Simulation summary

Fe3GaGe2 (space group P6/mmm), (10-11) face, terminated by a half layer of Fe, with Ge beneath; DFT (r2SCAN); tensile surface stress averaged over directions 1.1 N/m
LaAgSb2 (space group P4/nmm), (100) face, LaAgSb2-terminated, with LaAgSb2 beneath; r2SCAN+rVV10; tensile surface stress averaged over directions 0.3 N/m
Pr2USe5 (space group Pnma), (001) face, Se-terminated, with 3 Se beneath; r2SCAN+rVV10 (remark: 4f levels left out); tensile surface stress averaged over directions 1.4 N/m
SrMnSb2 (space group P4/nmm), (102) face, MnSb-terminated, with Sr beneath; r2SCAN+rVV10; tensile surface stress averaged over directions 0.3 N/m
La2Cu2O5 (space group Pbam), (010) face, O-terminated, with La beneath; DFT (r2SCAN); tensile surface stress averaged over directions 0.4 N/m
Y2Ni2Sn (space group Immm), (101) face, terminated by a half layer of Ni, with Y beneath; DFT (r2SCAN); tensile surface stress averaged over directions 0.6 N/m
AlB2 (space group P6/mmm), (0001) face, terminated by a half layer of Al, with 2 B beneath; DFT (r2SCAN); tensile surface stress averaged over directions 1.3 N/m
Mo4O11 (space group Pnma), (010) surface, ending in half a plane of O over Mo4O4; DFT (r2SCAN); tensile surface stress averaged over directions 0.0 N/m